Computed values

Within DFT-r2SCAN, the O-S pair (O(i)–S(Ge)) in Ge (at the measured lattice, charge 0, C1 symmetry) is found to have an average O–Ge bond length (2 bonds of the defect O, 64-site supercell, single k-point) of 1.773 Å, an average S–Ge bond length (2 bonds of the defect S, 64-site supercell, single k-point) of 2.329 Å and a net μ_spin of 0 μ_B.